First-principles data

DFT-PBE run on cubic PbZrO3 [Pm-3m], started as Pm-3m finished: a-axis lattice constant = 4.186 Å, density = 7.842 g/cm3, average nearest-neighbour interatomic distance = 2.266 Å, closest interatomic contact involving lead = 2.960 Å; vs expt.: a = 4.16 Å (cubic perovskite, paraelectric, 523 K), density = 7.9826 g/cm³ (cubic perovskite, 520 K, X-ray density from lattice constant)
DFT-r2SCAN run on hexagonal Mn₂P [P6̄2m, hexagonal], FM ordering finished: magnetic moment per atom = 1.7 μB per atom
DFT (LDA) run on monoclinic C₅Si₃ [Cm, monoclinic] finished: V/N = 11 Å³/atom
DFT (LDA) run on rhombohedral CoIr [R3̄m, rhombohedral] (remark: not the ground state) finished: DOS within ~0.2 eV of E_F = 1.488 states/eV per atom, average Fermi velocity = 3.793 10⁵ m/s, spin polarization around the Fermi energy = -3.98 %, highest spin moment of any atom = 1.273 μ_B